Calculated properties

clean Si(100) p(2×2) with buckled dimers, reaction Si(OEt)4 → Si(OEt)3* + OEt* (dissociative adsorption), A$_{cell}$ = 1.18 nm²
functional: r2SCAN+rVV10
ΔZPE (adsorbed reactants → transition state): 0.00 eV
zero-point vibrational energy (ZPVE) correction to the transition state energy with respect to the isolated reactants: -0.01 eV
ZPE contribution to the adsorption energy of the intact reactant: 0.00 eV
zero-point energy correction to ΔE$_{rxn}$ (separated reactants → product): 0.00 eV